Crystal  System  Theory  Remark  Result
clean monoclinic ZrO<sub>2</sub>(001) surface  etch step *OH + *OH → *O + H2O(g) (H2O forming from OH and a neighbouring OH; once the site has reacted with 2 HF), cell area 1.07 nm²  rev-vdW-DF2//r2SCAN+rVV10  not checked against measurements; the initial surface may have a lower form; the surface is metastable, as it has a lower form  net energy change of the reaction ending in isolated products 2.10 eV; ΔE<sub>r</sub> with products still adsorbed 0.88 eV
decomposition of surface-bound NHNH to 2 surface-bound NH fragments on the Rh(100) facet  -  rev-vdW-DF2  not checked against measurements  reaction energy relative to isolated adsorbed species, without coadsorbate interactions -1.05 eV
dissociation of adsorbed cyclo[CH<sub>2</sub>CH<sub>2</sub>CH<sub>2</sub>CH<sub>2</sub>CH<sub>2</sub>] into cyclo[CH<sub>2</sub>CH<sub>2</sub>CH<sub>2</sub>CH<sub>2</sub>CH]* and H* on Pt(111)  -  RPBE//rev-vdW-DF2  not checked against measurements  reaction energy relative to isolated adsorbed species, without coadsorbate interactions 0.21 eV
reaction Hf(MeCp)2(CH3)* → Hf(MeCp)(CH3)* + (MeCp)* on Si-terminated HfSi(210) (axes b < c < a)  -  r2SCAN+rVV10//rev-vdW-DF2  this method puts whole depositions too far uphill  reaction energy relative to isolated adsorbed species, without coadsorbate interactions -0.41 eV
Me-amd elimination, SiHN(C(CH<sub>3</sub>)(NCH<sub>3</sub>))(CH<sub>3</sub>)* → Me-amd* + SiH*, on Ni/Si-terminated NiSi(010) (b < a < c axis convention)  Me-amd: N,N'-dimethylacetamidinate  rev-vdW-DF2  not checked against measurements  reaction energy relative to isolated adsorbed species, without coadsorbate interactions -0.56 eV
sphalerite-type ZnS(110) with one H<sub>2</sub>S per topmost Zn, of which one third are split into SH and H  etch step *Zn + *SH + HCl(g) → *Zn-Cl + H2S(g) (HCl turning SH into H2S), 1.22 nm² supercell  HSE06-D3(BJ)//r2SCAN+rVV10  not checked against measurements; the product is barely a minimum; the reference surface relaxed to a lower form  reaction energy to the adsorbed products, referenced to the separated reactants, excluding desorption 0.09 eV
hydroxylated monoclinic HfO2(001), with 7.6 bridging OH per nm²  reaction O-TaCl4* + H2O → O-TaCl3(OH)* + HCl (co-reactant's ligand exchange; following O-H* + TaCl5 → O-TaCl4* + HCl; the grafted Ta is bonded to two O of the surface), 1.06 nm² cell  RPBE//r2SCAN+rVV10  not checked against measurements; other bonds change too  reaction energy with reactants and products at infinite separation 0.21 eV
hydrogenated amorphous SiC with 42 atomic percent hydrogen (simulated as Si<sub>40</sub>C<sub>44</sub>H<sub>60</sub>)  reaction Si-C + CH3OH → Si-OCH3 + H-C of one molecule with one Si-C bond, lowest located in a site search for this bond type  PBE0-D3(BJ) on r2SCAN+rVV10 geometries  the same calculation in r2SCAN+rVV10 missed its lab check on reaction energies; the glass is a bond-switching model  net reaction energy E<sub>rxn</sub> (reference: molecule in vacuum and empty glass matrix, negative values favorable) -1.65 eV
bare (100) facet of MgO  ligand transfer O* + POCl3 → O-POCl2* + Cl*, which hands Cl to a top Mg atom (originally bonded to 5 O), 1.41 nm² supercell  RPBE//r2SCAN+rVV10  not checked against measurements  reaction energy relative to the separated reactants -0.52 eV
amorphous InGaZnO<sub>4</sub> network  reaction Zn-O + H2 → Zn-H + H-O of one molecule with one Zn-O bond, single site picked for low TS energy, d(Zn–O) = 1.97 Å, attacked Zn coordination 4 O, leaving O coordination 2 Zn + 2 In, angles to the bond at that O = 84°, 113°, 166°  PBE0-D3(BJ) on r2SCAN+rVV10 geometries  the same calculation in r2SCAN+rVV10 missed its lab check on reaction energies; a learned potential made the glass; other bonds change too; the search is unsure in glasses with a metal; reducing the cations instead may be far more favourable  net reaction energy E<sub>rxn</sub> (reference: molecule in vacuum and empty glass matrix, negative values favorable) 0.30 eV
decomposition of adsorbed MoN(PF<sub>3</sub>)<sub>2</sub> to adsorbed MoN(PF<sub>3</sub>) and PF<sub>3</sub> over the Mo/N-terminated (001) surface of β-Mo<sub>2</sub>N  -  optB88-vdW//rev-vdW-DF2  this method puts whole depositions too far uphill; a ligand is bound by another atom than usual  reaction energy relative to isolated adsorbed species, without coadsorbate interactions 0.00 eV
the reaction HCOOH* → HCOO* + H* on Ru(10-15) precovered with 1.2 dmbd per nm²  1.69 nm² cell, dmbd: 2,3-dimethylbutadiene  rev-vdW-DF2  not checked against measurements; an adsorbed state may be short-lived  reaction energy relative to isolated adsorbed species, without coadsorbate interactions -1.29 eV
Si(111), with one OH on each top Si atom  etch step (*Si)3Si(OH) + HCl(g) → (*Si)2SiCl(OH) + *SiH (HCl breaking the Si-Si back bond), 1.15 nm² cell  HSE06-D3(BJ)//r2SCAN+rVV10 with a ωB97M-V cluster correction  not checked against measurements  product energy relative to the separated reactants -0.20 eV
reaction Hf(CH3NCH2)(N(CH3)2)2(Cp)* → Hf(N(CH3)2)2(Cp)* + CH3NCH2* on Hf/N-terminated HfN(100)  -  RPBE//rev-vdW-DF2  this method puts whole depositions too far uphill  reaction energy relative to isolated adsorbed species, without coadsorbate interactions -0.28 eV
*CCCHCHCO → *CCHCHCC + *O over Ir(100)  -  r2SCAN+rVV10//rev-vdW-DF2  not checked against measurements  reaction energy relative to isolated adsorbed species, without coadsorbate interactions 0.10 eV
surface reaction Al(CH3)3(ads) + RuCl4(ads) → Al(CH3)3Cl(ads) + RuCl3(ads) on Al/Ru-terminated RuAl(110)  -  RPBE//rev-vdW-DF2  this method puts whole depositions too far uphill  reaction energy relative to isolated adsorbed species, without coadsorbate interactions 1.22 eV